Relaxed structures from a DFT study of Fe on Si's site at the perfect 60° dislocation in Si (Fd-3m)

They can include metastable forms and reference structures, such as a clean host or a free molecule. Learned potentials proposed many of the starting structures, and made any amorphous part.

The defect in the dipole's cell (FeSi575, net moment 4 μB), relaxed in r2SCAN:
576
Lattice="18.2425 -18.9558 -1.0481 21.6862 18.9558 0.6063 0 0 15.3992" pbc="T T T"
Si 23.826 -0.407 -0.178
Si 25.964 0.44 -0.191
Si 17.628 -2.758 -0.06
Si 19.82 -16.202 0.005
Si 22.107 -15.403 0.019
Si 15.478 -3.594 0.006
Si 22.107 -3.561 -0.031
Si 24.316 -2.743 -0.011
Si 15.48 -15.433 0.062
Si 15.635 -13.081 0.131
Si 22.273 -13.034 0.07
Si 17.841 -12.25 0.085
Si 24.547 -12.271 0.112
Si 17.888 -9.89 0.104
Si 24.593 -9.876 0.11
Si 20.099 -9.086 0.081
Si 13.498 -6.83 0.142
Si 20.048 -6.722 0.051
Si 26.843 -6.65 0.125
Si 15.64 -5.948 0.085
Si 22.259 -5.926 0.051
Si 29.096 -3.305 0.142
Si 11.298 -3.175 0.14
Si 13.538 -9.149 0.171
Si 26.849 -9.076 0.17
Si 29.095 -5.759 0.189
Si 11.338 -9.88 0.337
Si 31.537 -2.633 0.35
Si 10.894 -0.926 0.329
Si 32.228 -0.324 0.443
Si 9.124 -6.141 0.476
Si 38.793 -0.427 0.506
Si 34.503 0.399 0.512
Si 6.908 -6.784 0.598
Si 9.142 -3.855 0.585
Si 34.947 2.734 0.724
Si 4.987 -2.748 0.75
Si 30.794 3.843 0.893
Si 33.024 6.77 0.875
Si 5.434 -0.412 0.964
Si 7.709 0.311 1.036
Si 1.143 0.411 0.968
Si 30.81 6.128 0.997
Si 8.402 2.62 1.133
Si 28.592 9.866 1.134
Si 29.046 0.915 1.151
Si 28.64 3.163 1.338
Si 10.846 3.293 1.345
Si 10.847 5.746 1.3
Si 26.439 6.814 1.334
Si 13.089 9.065 1.319
Si 26.391 9.132 1.3
Si 22.049 9.849 1.308
Si 24.29 13.06 1.337
Si 17.707 5.945 1.45
Si 24.298 5.929 1.394
Si 13.101 6.639 1.366
Fe 19.81 9.047 1.418
Si 15.345 9.865 1.384
Si 22.077 12.213 1.377
Si 15.388 12.259 1.373
Si 17.661 13.022 1.411
Si 24.453 15.413 1.41
Si 15.633 2.739 1.502
Si 22.314 2.739 1.55
Si 17.847 3.564 1.525
Si 24.464 3.577 1.477
Si 19.958 6.679 1.481
Si 17.828 15.389 1.46
Si 20.115 16.185 1.469
Si 13.981 -0.447 1.675
Si 20.541 -0.413 1.732
Si 16.124 0.397 1.667
Si 22.721 0.398 1.74
Si 27.186 -0.295 1.757
Si 18.756 -15.4 1.942
Si 18.756 -3.567 1.881
Si 25.545 -3.501 1.947
Si 14.379 -2.801 1.925
Si 20.942 -2.762 1.872
Si 16.519 -16.238 1.965
Si 18.928 -13.039 1.999
Si 21.167 -12.238 1.995
Si 21.218 -9.87 2.006
Si 16.793 -9.097 2.034
Si 23.456 -9.081 2.024
Si 16.736 -6.743 2.01
Si 23.419 -6.701 1.987
Si 18.921 -5.928 1.968
Si 25.654 -5.886 2.026
Si 12.365 -3.901 2.044
Si 27.786 -2.609 2.003
Si 14.575 -12.261 2.064
Si 14.609 -9.924 2.092
Si 27.973 -9.922 2.115
Si 30.227 -6.62 2.139
Si 12.434 -6.185 2.119
Si 32.517 -5.88 2.246
Si 10.233 -9.16 2.299
Si 32.637 -3.494 2.282
Si 34.984 -2.76 2.345
Si 31.169 0.713 2.264
Si 10.227 -6.86 2.362
Si 35.499 -0.43 2.433
Si 37.769 0.38 2.45
Si 5.854 -5.967 2.543
Si 8.121 -2.951 2.544
Si 5.933 -3.639 2.643
Si 33.955 3.615 2.666
Si 10.846 -0.896 2.775
Si 31.751 2.937 2.759
Si 34.055 5.945 2.771
Si 2.187 -0.403 2.892
Si 4.476 0.403 2.932
Si 8.567 -0.669 2.956
Si 4.952 2.741 2.992
Si 29.716 6.828 2.972
Si 29.693 9.131 3.03
Si 7.299 3.464 3.059
Si 7.421 5.856 3.094
Si 27.551 6.047 3.241
Si 9.71 6.598 3.201
Si 11.961 9.902 3.226
Si 25.281 9.928 3.207
Si 25.33 12.254 3.249
Si 12.152 2.626 3.325
Si 14.291 5.88 3.313
Si 23.192 6.714 3.32
Si 16.451 9.078 3.338
Si 23.094 9.066 3.268
Si 18.675 9.845 3.339
Si 18.759 12.212 3.332
Si 21.001 13.01 3.317
Si 25.561 2.792 3.42
Si 14.4 3.497 3.391
Si 27.647 3.722 3.371
Si 21.022 5.867 3.4
Si 16.525 6.698 3.357
Si 21.186 15.375 3.379
Si 23.428 16.214 3.364
Si 12.691 0.307 3.504
Si 18.996 2.747 3.471
Si 21.193 3.52 3.475
Si 17.223 -0.423 3.635
Si 19.388 0.398 3.628
Si 23.93 -0.396 3.689
Si 26.096 0.485 3.687
Si 22.11 -3.556 3.818
Si 17.635 -2.767 3.797
Si 24.327 -2.743 3.842
Si 19.821 -16.199 3.855
Si 15.465 -15.432 3.897
Si 22.103 -15.396 3.868
Si 22.271 -13.03 3.918
Si 17.839 -12.252 3.933
Si 20.1 -9.085 3.929
Si 20.049 -6.72 3.897
Si 15.639 -5.955 3.94
Si 22.263 -5.923 3.899
Si 15.487 -3.6 3.851
Si 11.219 -2.997 3.854
Si 15.629 -13.077 3.968
Si 24.545 -12.267 3.959
Si 17.887 -9.891 3.952
Si 24.591 -9.875 3.958
Si 13.54 -9.181 4.049
Si 26.847 -9.077 4.02
Si 13.51 -6.871 4.046
Si 26.838 -6.652 3.974
Si 29.088 -5.763 4.035
Si 29.08 -3.313 3.984
Si 11.334 -9.903 4.192
Si 31.504 -2.639 4.189
Si 32.058 -0.303 4.204
Si 9.13 -6.096 4.312
Si 34.402 0.41 4.321
Si 6.915 -6.757 4.438
Si 9.133 -3.798 4.408
Si 38.805 -0.435 4.359
Si 5.011 -2.75 4.617
Si 34.922 2.735 4.557
Si 33.013 6.744 4.732
Si 1.132 0.415 4.811
Si 30.801 3.784 4.767
Si 5.533 -0.425 4.854
Si 30.8 6.083 4.859
Si 7.878 0.289 4.973
Si 8.433 2.625 4.993
Si 28.585 9.891 4.971
Si 26.425 6.855 5.13
Si 26.375 9.164 5.114
Si 10.858 3.298 5.203
Si 10.848 5.748 5.154
Si 24.299 5.937 5.241
Si 13.098 6.637 5.218
Si 13.071 9.061 5.18
Si 15.318 9.861 5.247
Si 22.027 9.87 5.211
Si 22.089 12.231 5.236
Si 15.387 12.253 5.228
Si 24.299 13.059 5.202
Si 15.614 2.725 5.349
Si 28.717 2.982 5.324
Si 24.452 3.582 5.333
Si 17.675 5.907 5.295
Si 19.888 6.701 5.296
Si 19.814 9.067 5.251
Si 17.661 13.016 5.259
Si 17.831 15.383 5.31
Si 24.468 15.414 5.275
Si 20.115 16.178 5.315
Si 22.313 2.729 5.407
Si 17.829 3.54 5.375
Si 13.844 -0.502 5.499
Si 16.011 0.377 5.502
Si 20.553 -0.417 5.563
Si 22.723 0.393 5.564
Si 18.761 -3.572 5.736
Si 20.944 -2.764 5.723
Si 27.248 -0.322 5.681
Si 16.505 -16.234 5.806
Si 18.748 -15.404 5.79
Si 18.923 -13.042 5.849
Si 21.164 -12.242 5.847
Si 23.415 -6.707 5.839
Si 18.928 -5.931 5.819
Si 12.29 -3.737 5.808
Si 25.541 -3.511 5.801
Si 14.377 -2.81 5.763
Si 14.593 -12.275 5.918
Si 21.215 -9.873 5.856
Si 16.799 -9.095 5.884
Si 23.454 -9.086 5.875
Si 16.744 -6.74 5.861
Si 12.383 -6.062 5.934
Si 25.65 -5.893 5.879
Si 27.788 -2.641 5.862
Si 14.627 -9.949 5.951
Si 27.967 -9.918 5.969
Si 30.226 -6.613 5.989
Si 10.232 -9.144 6.136
Si 32.515 -5.869 6.092
Si 32.637 -3.478 6.123
Si 10.216 -6.841 6.2
Si 34.984 -2.754 6.186
Si 35.46 -0.417 6.243
Si 31.37 0.656 6.221
Si 37.749 0.383 6.279
Si 5.877 -5.959 6.401
Si 8.184 -2.95 6.417
Si 29.092 0.882 6.405
Si 5.98 -3.629 6.507
Si 33.998 3.626 6.529
Si 31.813 2.938 6.631
Si 34.072 5.952 6.625
Si 2.167 -0.396 6.723
Si 4.437 0.416 6.743
Si 4.95 2.747 6.833
Si 29.707 6.849 6.811
Si 8.769 -0.726 6.913
Si 7.298 3.479 6.9
Si 7.418 5.866 6.939
Si 29.69 9.148 6.865
Si 27.575 3.891 7.134
Si 27.502 6.174 7.058
Si 9.708 6.604 7.05
Si 23.132 9.082 7.129
Si 11.952 9.907 7.083
Si 25.317 9.909 7.076
Si 25.357 12.246 7.106
Si 12.154 2.594 7.184
Si 14.395 3.484 7.244
Si 14.283 5.87 7.166
Si 21.014 5.911 7.226
Si 16.517 6.687 7.206
Si 23.198 6.728 7.167
Si 16.474 9.067 7.169
Si 18.714 9.851 7.184
Si 18.766 12.22 7.181
Si 21.005 13.022 7.172
Si 21.179 15.382 7.231
Si 23.415 16.222 7.208
Si 18.998 2.746 7.32
Si 25.564 2.791 7.258
Si 21.184 3.55 7.311
Si 17.222 -0.419 7.45
Si 12.754 0.28 7.427
Si 23.828 -0.412 7.529
Si 19.399 0.398 7.459
Si 25.964 0.44 7.51
Si 17.626 -2.761 7.64
Si 19.82 -16.202 7.705
Si 22.107 -15.403 7.719
Si 15.476 -3.597 7.706
Si 22.106 -3.562 7.67
Si 24.317 -2.746 7.692
Si 15.48 -15.432 7.76
Si 15.635 -13.081 7.829
Si 22.272 -13.034 7.77
Si 17.841 -12.25 7.784
Si 24.547 -12.271 7.813
Si 17.887 -9.891 7.803
Si 24.59 -9.877 7.812
Si 20.099 -9.086 7.781
Si 13.496 -6.831 7.841
Si 20.047 -6.723 7.751
Si 26.841 -6.651 7.825
Si 15.639 -5.949 7.784
Si 22.259 -5.927 7.751
Si 29.095 -3.305 7.842
Si 11.298 -3.177 7.84
Si 13.536 -9.149 7.867
Si 26.845 -9.076 7.873
Si 29.094 -5.758 7.889
Si 11.336 -9.88 8.033
Si 31.536 -2.632 8.049
Si 10.892 -0.929 8.029
Si 32.228 -0.322 8.142
Si 9.125 -6.141 8.176
Si 38.793 -0.426 8.205
Si 34.502 0.404 8.209
Si 6.91 -6.783 8.296
Si 9.143 -3.856 8.283
Si 4.989 -2.747 8.45
Si 34.946 2.737 8.422
Si 30.795 3.843 8.591
Si 33.024 6.771 8.573
Si 5.434 -0.411 8.664
Si 7.709 0.31 8.735
Si 1.144 0.411 8.667
Si 30.81 6.128 8.695
Si 8.4 2.62 8.832
Si 28.593 9.867 8.831
Si 29.047 0.914 8.85
Si 28.641 3.163 9.037
Si 10.844 3.29 9.045
Si 10.843 5.744 9
Si 26.437 6.818 9.034
Si 13.086 9.061 9.022
Si 26.394 9.135 8.996
Si 24.299 13.066 9.04
Si 17.679 5.913 9.143
Si 24.295 5.935 9.093
Si 13.096 6.635 9.067
Si 19.891 6.708 9.144
Si 19.834 9.072 9.107
Si 15.343 9.862 9.085
Si 22.045 9.875 9.064
Si 22.093 12.235 9.086
Si 15.389 12.257 9.073
Si 17.664 13.019 9.108
Si 24.456 15.418 9.111
Si 15.626 2.727 9.201
Si 17.834 3.548 9.223
Si 24.461 3.582 9.175
Si 17.829 15.389 9.158
Si 20.116 16.187 9.168
Si 22.312 2.746 9.252
Si 13.977 -0.456 9.375
Si 20.541 -0.414 9.432
Si 16.116 0.389 9.366
Si 22.718 0.403 9.442
Si 27.187 -0.296 9.457
Si 18.756 -15.399 9.641
Si 18.756 -3.568 9.582
Si 25.546 -3.503 9.648
Si 14.376 -2.807 9.625
Si 20.94 -2.762 9.572
Si 16.519 -16.236 9.664
Si 18.927 -13.039 9.699
Si 21.166 -12.238 9.695
Si 21.216 -9.871 9.706
Si 16.792 -9.097 9.733
Si 23.454 -9.082 9.725
Si 16.735 -6.744 9.71
Si 23.419 -6.702 9.688
Si 18.92 -5.929 9.667
Si 25.654 -5.887 9.726
Si 12.364 -3.905 9.744
Si 27.786 -2.61 9.703
Si 14.574 -12.261 9.763
Si 14.607 -9.924 9.79
Si 27.974 -9.922 9.816
Si 30.228 -6.619 9.838
Si 12.433 -6.188 9.819
Si 32.517 -5.879 9.944
Si 10.237 -9.161 9.997
Si 32.637 -3.491 9.98
Si 34.982 -2.751 10.038
Si 31.169 0.713 9.964
Si 10.228 -6.861 10.061
Si 35.498 -0.423 10.129
Si 37.769 0.383 10.148
Si 5.864 -5.963 10.244
Si 8.124 -2.95 10.243
Si 5.938 -3.636 10.343
Si 33.955 3.616 10.366
Si 10.847 -0.895 10.475
Si 31.752 2.938 10.458
Si 34.055 5.946 10.47
Si 2.188 -0.398 10.593
Si 4.477 0.405 10.632
Si 8.568 -0.668 10.656
Si 4.952 2.742 10.692
Si 29.717 6.828 10.67
Si 29.7 9.131 10.724
Si 7.3 3.465 10.759
Si 7.421 5.856 10.795
Si 27.553 6.047 10.937
Si 9.711 6.599 10.902
Si 11.963 9.903 10.928
Si 25.309 9.936 10.915
Si 12.154 2.627 11.025
Si 14.291 5.88 11.014
Si 23.192 6.727 11.018
Si 16.486 9.075 11.021
Si 23.138 9.082 10.981
Si 18.725 9.861 11.032
Si 18.773 12.23 11.032
Si 25.344 12.262 10.951
Si 21.014 13.029 11.023
Si 25.562 2.792 11.115
Si 14.401 3.497 11.09
Si 27.648 3.722 11.068
Si 21.007 5.92 11.08
Si 16.526 6.695 11.056
Si 21.189 15.39 11.082
Si 23.433 16.22 11.065
Si 12.691 0.307 11.204
Si 18.996 2.75 11.17
Si 21.179 3.56 11.157
Si 17.224 -0.422 11.334
Si 19.388 0.402 11.328
Si 23.93 -0.396 11.386
Si 26.096 0.485 11.384
Si 22.11 -3.555 11.518
Si 17.635 -2.765 11.497
Si 24.327 -2.743 11.541
Si 19.821 -16.197 11.556
Si 15.464 -15.432 11.597
Si 22.103 -15.395 11.568
Si 22.271 -13.029 11.619
Si 17.839 -12.252 11.632
Si 20.098 -9.085 11.629
Si 20.048 -6.72 11.597
Si 15.639 -5.955 11.64
Si 22.262 -5.923 11.599
Si 15.488 -3.6 11.551
Si 11.221 -2.996 11.554
Si 15.629 -13.077 11.668
Si 24.545 -12.267 11.659
Si 17.886 -9.891 11.652
Si 24.592 -9.875 11.658
Si 13.541 -9.182 11.75
Si 26.848 -9.077 11.719
Si 13.51 -6.871 11.746
Si 26.839 -6.653 11.673
Si 29.089 -5.763 11.734
Si 29.081 -3.313 11.683
Si 11.335 -9.904 11.892
Si 31.504 -2.638 11.888
Si 32.058 -0.302 11.904
Si 9.135 -6.095 12.014
Si 34.402 0.411 12.02
Si 6.921 -6.756 12.138
Si 9.136 -3.796 12.108
Si 38.805 -0.429 12.06
Si 5.015 -2.747 12.316
Si 34.922 2.736 12.257
Si 33.014 6.744 12.432
Si 1.133 0.418 12.512
Si 30.802 3.784 12.467
Si 5.535 -0.422 12.554
Si 30.8 6.083 12.558
Si 7.88 0.291 12.673
Si 8.435 2.627 12.693
Si 28.608 9.892 12.672
Si 26.43 6.855 12.826
Si 26.406 9.166 12.809
Si 10.863 3.301 12.904
Si 10.854 5.751 12.856
Si 24.304 5.935 12.933
Si 13.107 6.641 12.92
Si 13.094 9.066 12.873
Si 15.352 9.866 12.939
Si 22.053 9.879 12.912
Si 22.098 12.239 12.939
Si 15.392 12.258 12.924
Si 17.659 13.039 12.947
Si 24.308 13.065 12.901
Si 15.618 2.73 13.049
Si 28.718 2.982 13.023
Si 24.454 3.581 13.027
Si 17.682 5.916 12.997
Si 19.893 6.716 13.006
Si 19.839 9.084 12.968
Si 17.83 15.399 13.002
Si 24.473 15.419 12.975
Si 20.116 16.188 13.016
Si 22.309 2.745 13.088
Si 17.833 3.547 13.074
Si 13.846 -0.499 13.198
Si 16.013 0.381 13.201
Si 20.554 -0.413 13.262
Si 22.72 0.403 13.253
Si 18.762 -3.57 13.435
Si 20.944 -2.761 13.422
Si 27.249 -0.323 13.38
Si 16.504 -16.234 13.507
Si 18.748 -15.403 13.49
Si 18.923 -13.042 13.549
Si 21.164 -12.242 13.546
Si 23.415 -6.706 13.538
Si 18.929 -5.929 13.518
Si 12.291 -3.736 13.508
Si 25.542 -3.511 13.499
Si 14.378 -2.809 13.463
Si 14.592 -12.275 13.619
Si 21.214 -9.873 13.556
Si 16.799 -9.095 13.585
Si 23.453 -9.086 13.574
Si 16.745 -6.74 13.561
Si 12.385 -6.062 13.635
Si 25.651 -5.893 13.578
Si 27.788 -2.641 13.561
Si 14.627 -9.949 13.652
Si 27.975 -9.917 13.664
Si 30.228 -6.612 13.687
Si 10.237 -9.144 13.84
Si 32.517 -5.868 13.791
Si 32.637 -3.477 13.822
Si 10.219 -6.841 13.901
Si 34.984 -2.753 13.886
Si 35.459 -0.417 13.943
Si 31.37 0.655 13.921
Si 37.749 0.384 13.98
Si 5.88 -5.957 14.101
Si 8.186 -2.949 14.117
Si 29.092 0.882 14.105
Si 5.982 -3.628 14.208
Si 33.999 3.624 14.23
Si 31.812 2.938 14.332
Si 34.072 5.95 14.326
Si 2.169 -0.393 14.424
Si 4.439 0.418 14.443
Si 4.952 2.748 14.533
Si 29.708 6.848 14.511
Si 8.77 -0.724 14.613
Si 7.3 3.481 14.6
Si 7.42 5.867 14.639
Si 29.698 9.149 14.57
Si 9.711 6.606 14.75
Si 27.575 3.891 14.833
Si 27.503 6.173 14.755
Si 23.169 9.071 14.811
Si 11.963 9.908 14.775
Si 25.346 9.909 14.765
Si 25.359 12.245 14.807
Si 12.16 2.6 14.885
Si 14.403 3.494 14.944
Si 14.3 5.882 14.868
Si 21.025 5.908 14.93
Si 16.539 6.706 14.911
Si 23.21 6.718 14.861
Si 16.508 9.087 14.876
Si 18.743 9.913 14.88
Si 18.761 12.26 14.867
Si 21.006 13.034 14.868
Si 21.183 15.391 14.93
Si 23.418 16.227 14.907
Si 19.003 2.755 15.019
Si 25.564 2.79 14.955
Si 21.193 3.546 15.003
Si 17.224 -0.415 15.148
Si 12.757 0.284 15.126
Si 19.402 0.404 15.159
